| Formula | Symmetry | System | Functional | Remark | Result |
|---|---|---|---|---|---|
| iron rhodium (FeRh) | No. 51 | - | DFT (PBEsol) | not the ground state; doubtful | mean Fermi velocity 2.350 10⁵ m/s |
| LaCo2Al | No. 166 | - | DFT (PBEsol) | doubtful: it relaxed to a cell whose proportions differ from the given one's by over 8% | energy of formation -0.3 eV/atom |
| Sr3Zn3BiAs2H3 | No. 146 | - | DFT (PBEsol) | - | hole mass (harmonic mean over directions) 0.316 m_e; shear modulus (Hill average) 35.65 GPa; Young's modulus (Hill average) 86.77 GPa; highest zone-centre vibration of the computed cell 1234 cm⁻¹; energy of mixing from SrZnBiH and SrZnAsH in the P3m1 structure 9.682 meV/atom; Poisson's ratio (Hill average) 0.217 |
| CsTl2NbSe4 | I-42m | on the lattice of RbTl2NbSe4 | DFT (r2SCAN) | - | mean distance to the nearest neighbour 2.743 Å; mean distance from the Cs site to its 14 nearest neighbours 3.829 Å |
| Co2AgGa2 | No. 164 | - | DFT (r2SCAN) | - | volume 15 Å³/atom |
| CoRh4Al5 | No. 83 | - | hybrid DFT (HSE06) | - | density of states within about 0.2 eV of the Fermi level 0.203 states/eV per atom |
| Cd2AsCl | I-42d | - | PET-OMAD-S (machine-learned potential) | - | energy of formation -0.4 eV/atom |
| Ti2V2N3 | No. 12 | - | DFT (PBEsol) | - | phonon-limited resistivity at 300 K 43 μΩ cm |